* kesterite-type Cu2ZnSnSe4: r2SCAN formation energy -0.47 eV per atom; vs observed: formation enthalpy = -391.91 kJ/mol (298 K, calorimetry from elements)
* Ba6Pb2Bi (I4mm): PBEsol formation energy -0.58 eV per atom
* TiTeSe (P-3m1): r2SCAN formation energy -1.05 eV per atom
* Y3CS2 (P-3m1): PBEsol formation energy -1.64 eV per atom
* K2NbO3(OH) (P2_1): r2SCAN formation energy -2.27 eV per atom
* BIO2F2 (Cc): r²SCAN+D4 formation energy -1.76 eV per atom
* KBH4 (P-4m2): r2SCAN formation energy -0.39 eV per atom; vs observed: KBH4 (Fm-3m): formation enthalpy = -227.4 kJ/mol (298 K)
* Na5LiO2Se (P4/mmm): r2SCAN formation energy -1.39 eV per atom
* Li3Be2I7 (C2/m): r²SCAN+rVV10 formation energy -0.95 eV per atom
* Ca2GaSiC6 (P-6m2): r2SCAN formation energy -0.24 eV per atom
* Sr3Al2N4 (Pnna): r2SCAN formation energy -1.21 eV per atom
* Na3ScBr6 (C2): r²SCAN+rVV10 formation energy -1.85 eV per atom
* Pa2Ir3Al9 (Cmcm): PBEsol formation energy -0.67 eV per atom
* K4Nb3SbO12 (R3m): r2SCAN formation energy -2.52 eV per atom
* MgGeO3 ilmenite: r2SCAN formation energy -2.34 eV per atom; vs observed: MgGeO3 (phase not stated): formation enthalpy = -1208.3 kJ/mol (298 K)
* NaBeF3 (R3): r²SCAN+rVV10 formation energy -3.29 eV per atom